Calculated properties

Crystal; Symmetry; System; Method; Remark; Result; experimental value
ReCuZnAl; P4mm, no. 99; at 8 GPa; RPBE; -; "N(E) within ~0.2 eV of EF 0.728 states/eV per atom; avg. Fermi velocity vF 4.256 10⁵ m/s"; -
ferroelectric LiNbO3; -; -3% uniaxial strain along [11-20]; GGA-PBEsol; -; "unit-cell parameter c 13.93 Å; crystallographic density Dx 4.740 g/cm3; avg. NN distance rNN 1.900 Å; smallest first-neighbour distance of niobium 1.862 Å; longest Nb bond length in the first coordination shell 2.170 Å; average Poisson strain 0.750 %"; "unstrained LiNbO3 (R3c): a = 5.15, c = 13.864 Å (single crystal, congruent composition, Li/Nb = 0.944); unstrained LiNbO3 (trigonal 3m, R3c): density = 4.64 g/cm³ (single crystal)"
HfWO5; I4mm, no. 107; -; SevenNet-l3i5 (machine-learned potential); -; volume 19.8 Å³/atom; -
CsNiMo2O8; P-3, no. 147; -; r²SCAN; -; largest atomic spin magnetic moment 1.830 Bohr magnetons; -
TaP; I4_1md, no. 109; on the lattice of TaAs; PET-MAD-S 1.6 (machine-learned potential); -; "shear modulus (VRH average) 91.92 GPa; polycrystalline Young's modulus (Hill) 231.0 GPa; c11 295.1 GPa; c12 118.5 GPa; c13 96.74 GPa; c33 226.9 GPa"; -
TaVSe5; I4mm, no. 107; -; GGA-PBEsol; -; ΔHf -0.17 eV per atom; -
W4S7Se; P3m1, no. 156; +1.6% biaxial strain in the (0001) plane; PBE+D3(BJ); doubtful; orientationally averaged electronic relative permittivity εr,∞ 12.05; -
Tl12NFBr8; P4/m; +1.5% shear strain between [001] and [100]; GGA-PBE; -; CBM effective mass 0.37 m_0; -
Al3In; Pm-3m, no. 221; +1.5% biaxial strain in the (111) plane, other dimensions held; LDA; -; softest optical mode frequency at q = 0 (negative if unstable) 68.76 cm-1; -
cubic Na3SbS4; -; -1% uniaxial strain along [111]; GGA-PBEsol; -; "lattice parameter along the a axis 7.100 Å; crystallographic density Dx 2.960 g/cm3; avg. NN distance rNN 2.557 Å; smallest first-neighbour distance of sodium 2.893 Å; longest Na bond length in the first coordination shell 2.927 Å; average Poisson strain 0.469 %"; unstrained Na3SbS4 (cubic, I-43m): a = 7.191 Å
Sr2PbSnO6; I4/m; -; AM05; -; volume 14.1 Å³/atom; -
W2MoGeSi5; Cm, no. 8; +3% uniaxial strain along [001]; PW91; -; N(E) within ~0.2 eV of EF 0.129 states/eV per atom; -
LuBiAl2O6; P4/mmm, no. 123; -; GGA-PBEsol; doubtful; hole effective mass (harmonic mean over directions) 1.001 m_0; -
hexagonal Ni2In; -; at 8 GPa; GGA-PBE; -; "lattice parameter along the a axis 4.249 Å; unit-cell parameter c 5.155 Å; crystallographic density Dx 9.568 g/cm3; avg. NN distance rNN 2.495 Å; smallest first-neighbour distance of indium 2.453 Å; longest In bond length in the first coordination shell 2.771 Å"; Ni2In (β, Ni2In type, P63/mmc) at ambient pressure: a = 4.179, c = 5.131 Å
SnGe2SiO8; Cmmm; -; GGA-PBEsol; -; CBM effective mass 0.25 m_0; -
Mo3VTe8; P-6m2, no. 187; -1.5% biaxial strain in the (0001) plane; rev-vdW-DF2; -; strain perpendicular to the (0001) plane 0.940 %; -